Compound; Case; Theory; Remark; Result
(0001)-oriented β-Si3N4 with surface concentrations of 6.0 × 10¹⁴ NH2/cm² and 6.0 × 10¹⁴ NH/cm²; "O atom (in a molecule with no bond to the surface; bonded to C; one of 6 alike) of intact adsorbed dicobalt hexacarbonyl tert-butylacetylene, coverage 0.67 per nm²"; r2SCAN ΔSCF on r2SCAN+rVV10 geometries; not checked against measurements; initial-state part of the O 1s shift (relative to O bonded to C in gaseous CCTBA) -0.22 eV
amino-functionalized (001) facet of monoclinic-phase HfO2, carrying 3.8 NH2 bridges and 3.8 OH bridges per nm²; "O atom (bonded to Ru; one of 3 alike) of intact adsorbed RuO4, coverage 0.95 per nm²"; r2SCAN ΔSCF on r2SCAN+rVV10 geometries; "its lab check passed, but had no case like this; the surface is metastable, as it has a lower form"; initial-state O 1s chemical shift referenced to the substrate signal 3.10 eV
adsorbate-free hexagonal La2O3(0001); "O atom (bonded to C, and to La of the surface; one of 3 alike) of intact adsorbed Mo(CO)6, coverage 0.83 per nm²"; r2SCAN ΔSCF on r2SCAN+rVV10 geometries; "its lab check passed, but had no case like this; the substrate's O line converged slowly; a bond of the surface opens"; initial-state O 1s chemical shift referenced to the substrate signal 3.59 eV
α-cristobalite SiO2 (101) with silanol number α_OH = 4.9 nm⁻² (single silanols); "surface O atom (bonded to Si, and to Ge of the adsorbate; 0.1 Å above the adsorbate-free surface's top heavy atom) beside the adsorbed product of the step O-Ge(OEt)3* + Sb(SiMe3)3 → O-Ge(OEt)2(Sb(SiMe3)2)* + SiMe3(OEt) (earlier: Ge(OEt)4 binds at O-H and loses OEt as EtOH), coverage 0.61 per nm²"; r2SCAN ΔSCF on r2SCAN+rVV10 geometries; "its lab check passed, but had no case like this; the product may have lower forms"; initial-state O 1s chemical shift referenced to the substrate signal -0.05 eV